DFT results

STeW (P-6m2, No. 187), neutral tungsten-site vacancy (V_W) (next to 6 Te), 36 atoms per supercell by PBE+rVV10L (remark: doubtful) -> net spin moment of the cell 0.370 μB, largest spin moment on one atom 0.036 μB